DFT results

1. VNiGa (No. 187), Pb substituting for Ga, substituted fraction x = 1/12: DFT-PBEsol average DOS within approximately ±0.4 eV of the Fermi level 1.035 states/eV per atom
2. Ti5Te8 (C2/m): DFT (r2SCAN) lattice constant a 12.82 Å, b lattice parameter 7.835 Å, unit-cell edge length c 9.276 Å
3. Ga2Al2N3P (No. 160), (11-20)-oriented surface, thickness t = 8.2 Å: DFT (r2SCAN) electron affinity (EA) 3.71 eV
4. scandium monosulfide (No. 194), Ti substituting for Sc, substituted fraction x = 1/18: hybrid DFT (HSE06) average DOS within approximately ±0.4 eV of the Fermi level 0.397 states/eV per atom, spin polarisation in the vicinity of the Fermi level -3.87 %, total magnetic moment per cell 1.245 μB, largest local magnetic moment (spin contribution) 1.268 μB
5. CdHg2Se2Te (No. 8), Br substituting for Te, substituted fraction x = 1/6: OFR2 (remark: doubtful: it includes the strain energy of another functional's geometry) energy of substitution -0.32 eV
6. Co2HfSi2 (No. 139), Zr substituting for Hf, substituted fraction x = 1/5: r2SCAN+rVV10+SOC (remark: doubtful: it includes the strain energy of another functional's geometry) energy of substitution -0.30 eV
7. MgW4Ir5 (No. 123), (110)-oriented surface, thickness t = 5.9 Å: HISS (remark: doubtful: it includes the strain energy of another functional's geometry) surface energy γ 3.64 J/m^2
8. Nb8Pt (Fmmm): DFT (LDA) calculated band-gap energy 0.00 eV